First-principles data

With PBEsol on HSE06 bands with spin–orbit coupling, we obtain for holes in Cu2O in Pn-3m a carrier drift mobility (300 K) of 210 cm²/Vs, a weighted mobility μw at 300 K of 160 cm²/Vs, a diffusion coefficient D at 300 K of 5.4 cm²/s, a momentum scattering time (300 K) of 160 fs, a percentage of resistivity due to acoustic-phonon scattering, rounded to the nearest 5 percent of 5 and a conductivity effective mass at 300 K of 1.3 m₀.
With DFT-r2SCAN, we obtain for LiNbO2 in P63/mmc a thermal expansion coefficient along the a axis at 300 K of 8.1 ppm/K, a linear thermal expansion coefficient αb at 300 K of 8.1 ppm/K and a linear thermal expansion coefficient along the c axis at 300 K of 18.4 ppm/K.
Calculations on Ni3(PO4)2·8H2O in C2/m with r²SCAN+U+rVV10 and HSE06 yield an ε∞ of 2.67, an ionic dielectric constant of 2.84, a refractive index n of 1.64, a birefringence Δn of 0.054, an electronic zero-frequency reflectivity R(0) of 0.058 and an electronic part of the polarisability (αel) of 24.3 Å³ per formula unit. As measured, Ni3(PO4)2·8H2O (C2/m) has a refractive index of 1.632 (arupite, at 589 nm, least principal value).
Calculations on p-type transport in antiperovskite Sc3TlC with HSE06 with spin–orbit coupling yield a thermopower S with 1e+18 carriers/cm³ at 300 K of -42 μV/K, a thermopower S with 1e+19 carriers/cm³ at 300 K of -35 μV/K, a thermopower S with 1e+20 carriers/cm³ at 300 K of 54 μV/K and a thermopower S with 1e+21 carriers/cm³ at 300 K of 40 μV/K.
With r²SCAN+rVV10 and r²SCAN, we obtain for MgHg2CdTe4 in I-42m (remark: signs depend on the cell's orientation) a piezoelectric matrix element e14 (stress-charge form) of 0.09 C m⁻² and a piezoelectric matrix element e36 (stress-charge form) of 0.13 C m⁻².
Calculations on conduction electrons in Cu2MgSnTe4 in I-42m with r²SCAN with spin–orbit coupling (remark: The undoped crystal's own electrons and holes change the coefficient by 10 μV/K or more up to 10¹⁹ per cm³ at 600 K and up to 10²⁰ at 900 K, and the second set's often at heavier doping and lower temperature too. Those values hang on the gap, and on giving electrons and holes the same relaxation time. r2SCAN usually makes a gap too narrow. HSE06 gives these bands a gap of 0.75 eV) yield a maximum PF/τ at 300 K of 5.0 ×10¹⁰ W/(m K² s), a maximum PF/τ at 600 K of 14 ×10¹⁰ W/(m K² s) and a maximum PF/τ at 900 K of 25 ×10¹⁰ W/(m K² s).
Calculations on p-type transport in CsCa(NO2)3 in R3 with HSE06 with spin–orbit coupling (remark: The holes are so heavy that they may hop rather than move in bands, which the calculation assumes) yield a thermopower S with 1e+18 carriers/cm³ at 300 K of 784 μV/K, a thermopower S with 1e+19 carriers/cm³ at 300 K of 586 μV/K, a thermopower S with 1e+20 carriers/cm³ at 300 K of 388 μV/K and a thermopower S with 1e+21 carriers/cm³ at 300 K of 194 μV/K.
With DFT-r2SCAN, we obtain for Ba2MgAs2 in Cmc2_1 a powder d_eff of 10.7 pm/V, a largest nonlinear optical coefficient d with fundamental and second harmonic polarised in the same direction of 19.3 pm/V and a Miller's ratio of 0.031 pm/V.
With r²SCAN with spin–orbit coupling, we obtain for conduction electrons in delafossite-type CuNbN2 (remark: The undoped crystal's own electrons and holes change the coefficient by 10 μV/K or more up to 10¹⁸ per cm³ at 600 K and up to 10¹⁹ at 900 K, and the second set's often at heavier doping and lower temperature too. Those values hang on the gap, and on giving electrons and holes the same relaxation time. r2SCAN usually makes a gap too narrow. HSE06 gives these bands a gap of 1.12 eV) a thermopower S with 1e+18 carriers/cm³ at 900 K of -58 μV/K, a thermopower S with 1e+19 carriers/cm³ at 900 K of -262 μV/K, a thermopower S with 1e+20 carriers/cm³ at 900 K of -283 μV/K and a thermopower S with 1e+21 carriers/cm³ at 900 K of -139 μV/K.
Calculations on w-boron nitride with DFT-r2SCAN yield a % change in a per 1% change in cell volume of 0.33 and a percent change in lattice parameter c per 1% change in volume of 0.33.
With r²SCAN with spin–orbit coupling, we obtain for CuHg2BS4 in I-4 (remark: The undoped crystal's own electrons and holes change the coefficient by 10 μV/K or more up to 10¹⁹ per cm³ at 600 K and up to 10²⁰ at 900 K, and the second set's often at heavier doping and lower temperature too. Those values, of which some even have their sign reversed, hang on the gap, and on giving electrons and holes the same relaxation time. r2SCAN usually makes a gap too narrow. HSE06 gives these bands a gap of 1.27 eV) a relaxation-time-normalized electrical conductivity of the undoped crystal parallel to the a axis at 300 K of 0.00037 ×10¹⁸ per Ω m s, a relaxation-time-normalized electrical conductivity of the undoped crystal parallel to the a axis at 600 K of 0.084 ×10¹⁸ per Ω m s, a relaxation-time-normalized electrical conductivity of the undoped crystal parallel to the a axis at 900 K of 0.68 ×10¹⁸ per Ω m s, an intrinsic c-axis conductivity normalised by the relaxation time τ at 300 K of 0.00024 ×10¹⁸ per Ω m s, an intrinsic c-axis conductivity normalised by the relaxation time τ at 600 K of 0.053 ×10¹⁸ per Ω m s and an intrinsic c-axis conductivity normalised by the relaxation time τ at 900 K of 0.39 ×10¹⁸ per Ω m s.
With DFT-r2SCAN, we obtain for cubic titanium(IV) pyrophosphate in Pa-3 an ε∞ of 3.43, an ionic dielectric constant of 10.2, a refractive index n of 1.85, a birefringence Δn of 0.000, an electronic zero-frequency reflectivity R(0) of 0.089 and an electronic part of the polarisability (αel) of 14.4 Å³ per formula unit.
Calculations on SrMgTe2 in R-3m (temperature: 300 K) with r²SCAN+rVV10 yield an a-axis κph within one 100 nm crystallite of 1.6 W/m-K, a lattice thermal conductivity κL of an individual 100 nm crystallite along the b axis of 1.6 W/m-K and a single-grain lattice thermal conductivity κl (c axis, 100 nm grain) of 2.1 W/m-K.
With HSE06 with spin–orbit coupling, we obtain for chalcopyrite BeSiAs2 an intrinsic S at T = 900 K (DOS scattering model) of 122 μV/K.
Calculations on Sr4FeSbO8 in Cmmm with r²SCAN+U (remark: has imaginary modes) yield a minimum phonon frequency (negative if imaginary) of -18 cm^-1 and a high-frequency edge of the phonon DOS of 780 cm^-1.
With HSE06 with spin–orbit coupling, we obtain for p-type transport in alpha-sodium trioxovanadate(V) (remark: The holes are so heavy that they may hop rather than move in bands, which the calculation assumes) a thermopower S with 1e+18 carriers/cm³ at 600 K of 826 μV/K, a thermopower S with 1e+19 carriers/cm³ at 600 K of 628 μV/K, a thermopower S with 1e+20 carriers/cm³ at 600 K of 429 μV/K and a thermopower S with 1e+21 carriers/cm³ at 600 K of 232 μV/K.
With r²SCAN+U and HSE06, we obtain for bastnaesite cerium carbonate fluoride a static k value of 12.1.
Calculations on mullite-type Bi2Al4O9 with DFT-r2SCAN yield a fixed-lattice dE_VBM/dT at 300 K of 0.30 meV/K, a shift of the valence band top due to zero-point vibrations in a fixed cell of 244 meV and a valence band edge shift at 300 K (fixed lattice) of 294 meV.
Calculations on Ba3Pt2ZrO9 in P6_3/mmc with DFT-r2SCAN yield an rms displacement of O along c at 298 K of 0.096 Å and a root-mean-square displacement of oxygen perpendicular to the c axis at 298 K of 0.093 Å.
Calculations on FeRh2Se4 in C2/m with DFT-r2SCAN yield an rms displacement u_rms of Se along [100] at T = 298 K of 0.089 Å, a square root of the b-axis mean-square displacement of Se at 298 K of 0.080 Å and an rms displacement of Se along c at 298 K of 0.079 Å.
With r²SCAN+U, we obtain for Fe(PO4)F in C2/c (temperature: 300 K) a median mean free path of heat carriers of 13 nm, a median heat-carrier speed of 3.0 km/s and a κ-weighted median phonon relaxation time of 4.0 ps.
With r²SCAN with spin–orbit coupling, we obtain for conduction electrons in barium yttrium oxide in Pnma a maximum PF/τ at 300 K of 4.0 ×10¹⁰ W/(m K² s), a maximum PF/τ at 600 K of 12 ×10¹⁰ W/(m K² s) and a maximum PF/τ at 900 K of 20 ×10¹⁰ W/(m K² s).
Calculations on BaSrTi2N4 in P4mm with DFT-r2SCAN yield a dominant Raman mode frequency of 808 cm^-1, a percentage share of the strongest Raman line in the spectrum's area of 28, an absolute Raman scattering efficiency of the strongest line of 1700 ×10⁻⁹ per cm per sr, a Raman scattering efficiency integrated over the whole spectrum of 6000 ×10⁻⁹ per cm per sr and an orientationally averaged clamped-ion permittivity of 7.47.
Calculations on Ag2Ga2SeS3 in C2 with DFT-r2SCAN (remark: signs depend on the cell's orientation) yield a r32 (electronic contribution) of -1.63 pm/V, a r43 (electronic contribution) of -1.66 pm/V, a r12 (electronic contribution) of 1.14 pm/V, a r52 (electronic contribution) of -1.27 pm/V, a r61 (electronic contribution) of 1.11 pm/V and a r41 (electronic contribution) of -1.21 pm/V.